Relaxed structures from a DFT study of Al on La's site next to N on O's site in La2O3 (P-3m1); at a 4-fold site of O

They can include metastable forms, forms that only their symmetry keeps from distorting, and reference structures, such as a clean host or a free molecule. Many lattices were held, and may come from another functional. Learned potentials proposed many of the starting structures, and made any amorphous part.

A supercell with the defect (1 Al, 27 La, 1 N and 41 O atoms, charge +2, net moment 1 μB), relaxed in r2SCAN:
70
Lattice="9.8381 -3.408 0 1.9676 -10.224 -6.127 -1.9676 10.224 -6.127" pbc="T T T"
La 7.937 -4.666 -10.811
La -0.019 2.317 -10.765
La 1.979 -1.038 -10.724
La 5.905 -0.989 -10.745
O 7.792 -2.319 -10.289
O 3.956 -2.273 -10.2
O 9.931 -5.674 -10.071
O 2.036 1.237 -10.052
O 5.823 1.235 -10.066
O 7.894 -4.56 -8.386
O 5.912 -1.068 -8.373
O -0.064 2.228 -8.404
O 5.918 -7.936 -8.345
O 3.91 -4.512 -8.265
O 1.996 -1.035 -8.301
O 7.878 2.215 -8.319
O 9.796 -7.917 -8.222
Al 4.241 4.495 -8.21
O 4.018 2.731 -8.108
La 5.916 -5.674 -7.751
La 1.926 -5.685 -7.657
La 9.881 -5.616 -7.653
La 7.834 -2.29 -7.721
La 3.951 -2.201 -7.736
La 7.842 -9.083 -7.624
La 5.898 1.202 -7.598
La 1.974 1.277 -7.626
La 7.915 4.467 -7.612
La -0.05 4.453 -7.549
N 3.14 5.702 -7.179
O 3.829 6.575 -6.358
O 0.068 6.713 -6.279
O 5.871 -10.192 -6.177
O 5.924 -3.352 -6.153
O 3.971 0.033 -6.153
O 7.909 -0.029 -6.175
O 3.994 -6.768 -6.119
O 7.716 -6.692 -6.057
O 1.995 -3.351 -6.099
O 9.768 -3.417 -6.118
O 1.578 3.234 -6.089
O -1.944 10.156 -6.142
O 9.905 -10.089 -5.966
O 6.156 3.248 -5.934
La 3.92 -4.495 -4.932
La 7.893 -4.567 -4.686
La 3.961 2.256 -4.675
La 9.889 -7.95 -4.582
La 5.882 -7.811 -4.648
La 1.984 -1.15 -4.602
La -0.022 2.215 -4.59
La 7.835 2.243 -4.557
La 1.889 5.61 -4.644
La 5.901 -1.205 -4.544
O 3.906 4.541 -4.048
O 9.842 -5.661 -3.942
O 5.885 1.041 -3.9
O 1.988 1.113 -3.949
O -0.019 4.51 -3.891
O 2.149 -5.578 -3.841
O 5.76 -5.514 -3.802
O 3.946 -2.394 -3.827
O 7.832 -2.375 -3.847
O 1.97 -1.135 -2.165
O 7.742 -4.828 -2.065
O -0.049 2.233 -2.082
O 5.946 -1.183 -2.003
La 7.906 -2.396 -1.502
La 1.986 1.144 -1.53
La 3.876 -2.197 -1.43

A supercell with the defect (1 Al, 27 La, 1 N and 41 O atoms, charge +2, net moment 1 μB), relaxed in HSE06:
70
Lattice="9.8381 -3.408 0 1.9676 -10.224 -6.127 -1.9676 10.224 -6.127" pbc="T T T"
La 7.941 -4.669 -10.795
La -0.03 2.32 -10.753
La 1.977 -1.029 -10.711
La 5.903 -0.983 -10.728
O 7.782 -2.32 -10.28
O 3.951 -2.27 -10.203
O 9.933 -5.674 -10.064
O 2.036 1.242 -10.062
O 5.817 1.237 -10.071
O 7.891 -4.563 -8.385
O 5.905 -1.065 -8.373
O -0.078 2.211 -8.41
O 5.918 -7.943 -8.339
O 3.908 -4.509 -8.289
O 1.994 -1.034 -8.305
O 7.865 2.212 -8.32
O 9.794 -7.918 -8.215
Al 4.248 4.508 -8.221
O 4.023 2.742 -8.132
La 5.907 -5.677 -7.758
La 1.933 -5.682 -7.669
La 9.882 -5.612 -7.663
La 7.82 -2.293 -7.73
La 3.948 -2.206 -7.746
La 7.84 -9.093 -7.63
La 5.887 1.209 -7.604
La 1.972 1.285 -7.637
La 7.919 4.456 -7.616
La -0.08 4.432 -7.538
N 3.158 5.722 -7.186
O 3.837 6.574 -6.369
O 0.081 6.698 -6.299
O 5.87 -10.217 -6.198
O 5.896 -3.334 -6.161
O 7.912 -0.03 -6.182
O 3.961 0.077 -6.164
O 4.002 -6.736 -6.121
O 7.684 -6.67 -6.051
O 2.017 -3.353 -6.099
O 9.761 -3.442 -6.107
O 1.545 3.202 -6.109
O 7.882 6.736 -6.138
O 9.916 -10.079 -5.944
O 6.174 3.236 -5.928
La 3.913 -4.49 -4.915
La 7.909 -4.574 -4.688
La 3.965 2.239 -4.651
La 9.894 -7.963 -4.566
La 5.883 -7.788 -4.641
La 1.978 -1.153 -4.59
La -0.016 2.213 -4.585
La 1.887 5.615 -4.642
La 5.904 -1.217 -4.532
La 7.827 2.242 -4.542
O 3.903 4.532 -4.053
O 9.849 -5.672 -3.942
O 7.835 -2.374 -3.855
O 5.887 1.033 -3.889
O 1.986 1.108 -3.936
O -0.017 4.511 -3.897
O 2.143 -5.583 -3.828
O 5.769 -5.502 -3.813
O 3.945 -2.378 -3.825
O 1.964 -1.137 -2.165
O 7.757 -4.827 -2.08
O -0.043 2.234 -2.079
O 5.958 -1.186 -2.004
La 7.915 -2.402 -1.521
La 1.986 1.135 -1.535
La 3.874 -2.19 -1.431

A supercell with the defect (1 Al, 27 La, 1 N and 41 O atoms, charge +2, net moment 1 μB), relaxed in PBEsol:
70
Lattice="9.8381 -3.408 0 1.9676 -10.224 -6.127 -1.9676 10.224 -6.127" pbc="T T T"
La 7.942 -4.666 -10.794
La -0.031 2.323 -10.754
La 1.976 -1.027 -10.713
La 5.906 -0.992 -10.73
O 7.794 -2.317 -10.257
O 3.945 -2.269 -10.193
O 9.933 -5.674 -10.057
O 2.033 1.243 -10.062
O 5.815 1.23 -10.07
O 7.891 -4.566 -8.386
O 5.906 -1.07 -8.376
O -0.069 2.217 -8.409
O 5.92 -7.947 -8.345
O 3.906 -4.513 -8.294
O 1.993 -1.027 -8.304
O 7.858 2.217 -8.327
O 9.792 -7.919 -8.214
Al 4.247 4.506 -8.201
O 4.018 2.723 -8.133
La 5.906 -5.679 -7.757
La 1.933 -5.68 -7.67
La 9.884 -5.61 -7.66
La 7.828 -2.293 -7.728
La 3.946 -2.208 -7.744
La 7.838 -9.103 -7.63
La 5.888 1.198 -7.606
La 1.973 1.288 -7.639
La 7.922 4.462 -7.62
La -0.091 4.438 -7.54
N 3.167 5.729 -7.141
O 3.868 6.596 -6.342
O 0.071 6.705 -6.304
O 5.869 -10.231 -6.214
O 5.893 -3.339 -6.158
O 7.918 -0.019 -6.202
O 3.977 0.066 -6.155
O 4.011 -6.732 -6.117
O 9.753 -3.436 -6.112
O 2.019 -3.347 -6.106
O 1.54 3.217 -6.11
O -1.952 10.139 -6.142
O 7.671 -6.667 -6.04
O 9.9 -10.092 -5.944
O 6.163 3.242 -5.919
La 3.911 -4.493 -4.923
La 7.902 -4.571 -4.688
La 3.972 2.238 -4.653
La 9.885 -7.965 -4.572
La 5.883 -7.783 -4.64
La 1.979 -1.157 -4.595
La -0.014 2.215 -4.588
La 1.886 5.615 -4.649
La 5.894 -1.219 -4.536
La 7.825 2.246 -4.543
O 3.903 4.533 -4.05
O 9.848 -5.673 -3.945
O 7.838 -2.368 -3.859
O 5.89 1.034 -3.888
O 1.986 1.109 -3.941
O -0.022 4.513 -3.895
O 2.125 -5.587 -3.843
O 5.761 -5.501 -3.807
O 3.941 -2.382 -3.827
O 1.965 -1.137 -2.176
O 7.764 -4.811 -2.083
O -0.039 2.236 -2.085
O 5.953 -1.191 -2.026
La 7.916 -2.4 -1.524
La 1.989 1.131 -1.537
La 3.874 -2.194 -1.43

A supercell with the defect (1 Al, 27 La, 1 N and 41 O atoms, charge +2, net moment 1 μB), relaxed in RPBE:
70
Lattice="9.8381 -3.408 0 1.9676 -10.224 -6.127 -1.9676 10.224 -6.127" pbc="T T T"
La 7.939 -4.666 -10.812
La -0.018 2.322 -10.765
La 1.981 -1.034 -10.726
La 5.906 -0.988 -10.747
O 7.791 -2.32 -10.3
O 3.957 -2.27 -10.202
O 9.935 -5.675 -10.076
O 2.035 1.237 -10.052
O 5.824 1.237 -10.07
O 7.895 -4.558 -8.388
O 5.914 -1.069 -8.375
O -0.066 2.229 -8.403
O 5.917 -7.933 -8.345
O 3.909 -4.51 -8.267
O 1.996 -1.035 -8.297
O 7.878 2.213 -8.313
O 9.791 -7.915 -8.22
Al 4.237 4.489 -8.194
O 4.011 2.712 -8.098
La 5.916 -5.672 -7.752
La 1.925 -5.682 -7.659
La 9.88 -5.615 -7.654
La 7.835 -2.289 -7.717
La 3.953 -2.2 -7.735
La 7.838 -9.083 -7.624
La 5.898 1.197 -7.599
La 1.971 1.275 -7.627
La 7.922 4.467 -7.612
La -0.042 4.46 -7.546
N 3.117 5.701 -7.177
O 3.822 6.571 -6.352
O 0.073 6.716 -6.29
O 5.868 -10.188 -6.177
O 5.925 -3.347 -6.155
O 3.977 0.024 -6.152
O 7.905 -0.037 -6.169
O 3.99 -6.768 -6.118
O 7.709 -6.684 -6.058
O 1.995 -3.353 -6.098
O 9.764 -3.419 -6.123
O 1.582 3.236 -6.094
O -1.938 10.158 -6.145
O 9.919 -10.078 -5.958
O 6.145 3.248 -5.934
La 3.92 -4.495 -4.927
La 5.882 -7.81 -4.652
La 7.894 -4.571 -4.686
La 3.961 2.258 -4.679
La 9.895 -7.952 -4.58
La 1.987 -1.15 -4.606
La -0.024 2.217 -4.595
La 7.827 2.241 -4.559
La 1.887 5.615 -4.643
La 5.902 -1.207 -4.548
O 3.905 4.542 -4.053
O 1.987 1.114 -3.957
O 9.844 -5.662 -3.944
O 5.882 1.037 -3.899
O -0.025 4.514 -3.896
O 2.159 -5.571 -3.827
O 5.757 -5.517 -3.804
O 3.948 -2.395 -3.826
O 7.834 -2.375 -3.85
O 1.97 -1.132 -2.17
O 7.75 -4.824 -2.054
O -0.048 2.236 -2.084
O 5.953 -1.183 -1.99
La 7.914 -2.396 -1.503
La 1.986 1.145 -1.532
La 3.874 -2.202 -1.433
